Calculated properties

| Formula | Case | Theory | Remark | Total energy relative to the ferroelectric orthorhombic phase (Pca21) [meV per formula unit] |
|---|---|---|---|---|
| Ti-doped m-Hf₀.₅Zr₀.₅O₂ (P21/c), 9.38 cat% Ti | 0 GPa, Zr₁₅Hf₁₄Ti₃O₆₄ quasirandom supercell, single configuration | HSE06 on r2SCAN+rVV10 geometries | not checked against measurements | -65.8 |
| Pbcn-phase HfO₂ with Sn substituting 12.5% of the cations | 0 GPa, Hf₂₈Sn₄O₆₄ quasirandom supercell, single configuration | r2SCAN | not checked against measurements | -22.9 |